Computed values

amorphous InZnO_x (In/Zn = 5/1), In atom (bonded to 5 O; 3.42 Å from the defect) at an O vacancy (charge +2; the missing O was bonded to 3 In and 1 Zn; nearest metals Zn at 2.1 Å, In at 2.4 Å, In at 2.5 Å, In at 2.6 Å and In at 3.1 Å) by HSE06 on r2SCAN geometries (remark: such values missed their lab check, which had only other elements; a learned potential made the glass) → quadrupole coupling C_Q of ¹¹⁵In 296 MHz
amorphous In-Ga-Zn-O (In:Ga:Zn = 3:2:1), In atom (bonded to 6 O; 3.85 Å from the defect) at an O vacancy (charge +2; the missing O was bonded to 4 In; nearest metals In at 2.3 Å, In at 2.4 Å, In at 2.6 Å, In at 2.7 Å and Ga at 3.3 Å) by DFT (r2SCAN) (remark: such values missed their lab check, which had only other elements; a learned potential made the glass; the structure isn't a minimum in HSE06) → quadrupole coupling C_Q of ¹¹⁵In -309 MHz, field-gradient asymmetry η 0.32
amorphous In-Ga-Zn-O (In:Ga:Zn = 2:3:1), In atom (bonded to 6 O; 2.71 Å from the defect) at interstitial H (charge +1; as a hydroxyl; nearest metals Ga at 2.6 Å, Ga at 2.6 Å, In at 2.7 Å, Zn at 2.8 Å and Ga at 2.8 Å) by HSE06 on r2SCAN geometries (remark: such values missed their lab check, which had only other elements; a learned potential made the glass; includes a lasting rearrangement of the glass) → quadrupole coupling C_Q of ¹¹⁵In 149 MHz
amorphous InGaZnO4 of low density (5.24 g/cm³), In atom (bonded to 5 O; 2.75 Å from the defect) at an O vacancy with one H 2.6 Å away (charge -1; as H on metal; the missing O was bonded to 2 In and 2 Zn; the metals nearest to the vacant site are In at 1.6 Å, In at 2.0 Å, Zn at 2.2 Å, Zn at 2.3 Å and Ga at 3.4 Å) by HSE06 on r2SCAN geometries (remark: such values missed their lab check, which had only other elements; a learned potential made the glass; metals trap two of the electrons, and in HSE06 such forms are almost never as stable as charge +1) → quadrupole coupling C_Q of ¹¹⁵In 261 MHz
amorphous In-Zn oxide (In:Zn = 1:5), In atom (bonded to 6 O at 2.06 to 2.31 Å), defect-free, quenched sample 3 by r2SCAN with semicore states (remark: such values missed their lab check, which had only other elements; a learned potential made the glass) → quadrupole coupling C_Q of ¹¹⁵In -268 MHz
amorphous In-Ga-Zn-O (In:Ga:Zn = 10:1:1), In atom (bonded to 5 O at 2.06 to 2.26 Å), defect-free, quenched sample 7 by r2SCAN with semicore states (remark: such values missed their lab check, which had only other elements; a learned potential made the glass; the sign means little, as η is near 1) → quadrupole coupling C_Q of ¹¹⁵In 232 MHz
amorphous InZnO_x (In/Zn = 1/3), In atom (neighbours O at 2.08, 2.15, 2.24 and 2.31 Å; H at 1.76 Å; nearest metal Zn at 2.95 Å; 1.76 Å from the defect) at interstitial H (charge -1; as H on metal; nearest metals In at 1.8 Å, Zn at 2.5 Å, Zn at 2.6 Å, Zn at 2.7 Å and Zn at 3.2 Å) by HSE06 on r2SCAN geometries (remark: such values missed their lab check, which had only other elements; a learned potential made the glass; usually not the lowest form at this charge) → quadrupole coupling C_Q of ¹¹⁵In -318 MHz, field-gradient asymmetry η 0.55
amorphous In-Ga-Zn-O (In:Ga:Zn = 2:1:1), In atom (bonded to 7 O; 3.93 Å from the defect) at an O vacancy (charge 0; the missing O was bonded to 3 In and 1 Zn; nearest metals In at 1.8 Å, Zn at 2.1 Å, In at 2.3 Å, In at 2.3 Å and Ga at 3.3 Å) by DFT (r2SCAN) (remark: such values missed their lab check, which had only other elements; a learned potential made the glass; the sign means little, as η is near 1) → quadrupole coupling C_Q of ¹¹⁵In 243 MHz, field-gradient asymmetry η 0.93
amorphous form of In2O3, In atom (with a share of the trapped electrons; neighbours O at 2.14, 2.16, 2.19, 2.22 and 2.29 Å; nearest metal In at 2.86 Å; 2.12 Å from the defect) at an O vacancy (charge 0; the missing O was bonded to 4 In; nearest metals In at 1.9 Å, In at 2.1 Å, In at 2.3 Å, In at 2.8 Å and In at 3.9 Å) by HSE06 on r2SCAN geometries (remark: such values missed their lab check, which had only other elements; a learned potential made the glass; the structure isn't a minimum in HSE06; it may ionize in a larger cell) → quadrupole coupling C_Q of ¹¹⁵In -155 MHz, field-gradient asymmetry η 0.31
amorphous InGaO_x (In/Ga = 1/2), In atom (bonded to 6 O; 2.98 Å from the defect) at interstitial H (charge +1; as a hydroxyl; nearest metals Ga at 2.3 Å, In at 2.6 Å, In at 2.6 Å, Ga at 2.7 Å and Ga at 2.7 Å) by HSE06 on r2SCAN geometries (remark: such values missed their lab check, which had only other elements; a learned potential made the glass) → quadrupole coupling C_Q of ¹¹⁵In -341 MHz
amorphous In-Zn oxide (In:Zn = 2:1), In atom (bonded to 5 O; 3.69 Å from the defect) at an O vacancy (charge 0; the missing O was bonded to 1 In and 2 Zn; nearest metals Zn at 1.7 Å, In at 1.8 Å, Zn at 2.4 Å, In at 3.5 Å and In at 3.5 Å) by HSE06 on r2SCAN geometries (remark: such values missed their lab check, which had only other elements; a learned potential made the glass; includes a lasting rearrangement of the glass) → quadrupole coupling C_Q of ¹¹⁵In 215 MHz
amorphous In-Ga oxide (In:Ga = 1:5), In atom (bonded to 5 O and 1 H; to 6 O without the defect; 2.16 Å from the defect) at an O vacancy holding one H (charge +1; as H on metal; the missing O was bonded to 1 In and 2 Ga; nearest metals Ga at 1.9 Å, Ga at 2.1 Å, In at 2.2 Å, Ga at 3.6 Å and Ga at 3.6 Å) by DFT (r2SCAN) (remark: such values missed their lab check, which had only other elements; a learned potential made the glass; the sign means little, as η is near 1) → quadrupole coupling C_Q of ¹¹⁵In -137 MHz, field-gradient asymmetry η 0.94
amorphous In-Ga-Zn-O (In:Ga:Zn = 5:1:3), In atom (bonded to 5 O at 2.06 to 2.22 Å), defect-free, quenched sample 6 by LAK on r2SCAN geometries (remark: such values missed their lab check, which had only other elements; a learned potential made the glass) → quadrupole coupling C_Q of ¹¹⁵In -178 MHz
amorphous In-Ga-Zn oxide (In:Ga:Zn = 2:1:2), In atom (bonded to 5 O at 2.07 to 2.24 Å), defect-free, quenched sample 6 by LAK on r2SCAN geometries (remark: such values missed their lab check, which had only other elements; a learned potential made the glass) → quadrupole coupling C_Q of ¹¹⁵In 250 MHz
amorphous InGaO_x (In/Ga = 2/1), In atom (with a share of the trapped electrons; neighbours O at 2.13, 2.17, 2.24 and 2.40 Å; nearest metal Ga at 2.99 Å; 4.08 Å from the defect) at interstitial H (charge -1; as a hydroxyl; nearest metals In at 2.4 Å, In at 2.5 Å, In at 2.5 Å, In at 2.9 Å and Ga at 3.2 Å) by DFT (r2SCAN) (remark: such values missed their lab check, which had only other elements; a learned potential made the glass; it may ionize in a larger cell; metals trap two of the electrons, and in HSE06 such forms are almost never as stable as charge +1; includes a lasting rearrangement of the glass) → quadrupole coupling C_Q of ¹¹⁵In -238 MHz, field-gradient asymmetry η 0.75
amorphous In-Ga oxide (In:Ga = 1:1), In atom (with a share of the trapped electrons; neighbours O at 2.18, 2.22, 2.31, 2.40 and 2.51 Å; nearest metal Ga at 2.86 Å; 1.98 Å from the defect) at an O vacancy with one H 2.1 Å away (charge -1; as H on metal; the missing O was bonded to 2 In and 1 Ga; the metals nearest to the vacant site are Ga at 1.6 Å, In at 2.0 Å, In at 2.2 Å, In at 3.7 Å and Ga at 3.7 Å) by HSE06 on r2SCAN geometries (remark: such values missed their lab check, which had only other elements; a learned potential made the glass; it may ionize in a larger cell; metals trap two of the electrons, and in HSE06 such forms are almost never as stable as charge +1) → quadrupole coupling C_Q of ¹¹⁵In 314 MHz, field-gradient asymmetry η 0.21
amorphous In-Ga-Zn-O (In:Ga:Zn = 5:1:6), In atom (bonded to 6 O; 3.38 Å from the defect) at an O vacancy holding one H (charge +1; as H on metal; the missing O was bonded to 2 In and 2 Zn; nearest metals In at 1.8 Å, In at 2.1 Å, Zn at 2.4 Å, Zn at 2.7 Å and Zn at 2.9 Å) by HSE06 on r2SCAN geometries (remark: such values missed their lab check, which had only other elements; a learned potential made the glass; includes a lasting rearrangement of the glass; the sign means little, as η is near 1) → quadrupole coupling C_Q of ¹¹⁵In -117 MHz
amorphous InZnO_x (In/Zn = 1/2), In atom (neighbours O at 2.11, 2.11, 2.14, 2.15 and 2.28 Å; nearest metal Zn at 3.05 Å; 2.43 Å from the defect) at an O vacancy (charge +2; the missing O was bonded to 2 In and 2 Zn; nearest metals In at 2.4 Å, In at 2.4 Å, Zn at 2.5 Å, Zn at 2.5 Å and Zn at 2.8 Å) by LAK on r2SCAN geometries (remark: such values missed their lab check, which had only other elements; a learned potential made the glass; includes a lasting rearrangement of the glass) → quadrupole coupling C_Q of ¹¹⁵In 307 MHz, field-gradient asymmetry η 0.10
amorphous In-Ga-Zn-O (In:Ga:Zn = 2:1:3), In atom (bonded to 5 O at 2.03 to 2.23 Å), defect-free, quenched sample 6 by r2SCAN with semicore states (remark: such values missed their lab check, which had only other elements; a learned potential made the glass) → quadrupole coupling C_Q of ¹¹⁵In -189 MHz
amorphous InGaO_x (In/Ga = 3/1), In atom (bonded to 6 O; 3.52 Å from the defect) at an O vacancy holding one H (charge +1; as H on metal; the missing O was bonded to 4 In; nearest metals In at 2.2 Å, In at 2.4 Å, In at 2.6 Å, In at 2.7 Å and Ga at 2.9 Å) by HSE06 on r2SCAN geometries (remark: such values missed their lab check, which had only other elements; a learned potential made the glass) → quadrupole coupling C_Q of ¹¹⁵In 179 MHz
amorphous In-Ga-Zn-O (In:Ga:Zn = 4:1:1), In atom (bonded to 5 O at 2.06 to 2.47 Å), defect-free, quenched sample 5 by LAK on r2SCAN geometries (remark: such values missed their lab check, which had only other elements; a learned potential made the glass) → quadrupole coupling C_Q of ¹¹⁵In 269 MHz
amorphous In-Ga-Zn oxide (In:Ga:Zn = 3:1:2), In atom (with a share of the trapped electrons; neighbours O at 2.17, 2.18, 2.19 and 2.20 Å; H at 2.41 Å; nearest metal Ga at 2.71 Å; 2.07 Å from the defect) at an O vacancy with one H 2.3 Å away (charge -1; as H on metal; the missing O was bonded to 3 In and 1 Ga; the metals nearest to the vacant site are Ga at 1.8 Å, In at 2.1 Å, In at 2.3 Å, In at 2.7 Å and Zn at 3.0 Å) by HSE06 on r2SCAN geometries (remark: such values missed their lab check, which had only other elements; a learned potential made the glass; the structure isn't a minimum in HSE06; it may ionize in a larger cell; metals trap two of the electrons, and in HSE06 such forms are almost never as stable as charge +1) → quadrupole coupling C_Q of ¹¹⁵In 229 MHz, field-gradient asymmetry η 0.76
amorphous In-Ga-Zn oxide (In:Ga:Zn = 3:1:1), In atom (bonded to 6 O; 3.67 Å from the defect) at an O vacancy with one H 2.7 Å away (charge -1; as H on metal; the missing O was bonded to 4 In; the metals nearest to the vacant site are In at 1.9 Å, In at 2.3 Å, In at 2.6 Å, In at 2.7 Å and In at 2.8 Å) by LAK on r2SCAN geometries (remark: such values missed their lab check, which had only other elements; a learned potential made the glass; it may ionize in a larger cell; metals trap two of the electrons, and in HSE06 such forms are almost never as stable as charge +1) → quadrupole coupling C_Q of ¹¹⁵In -212 MHz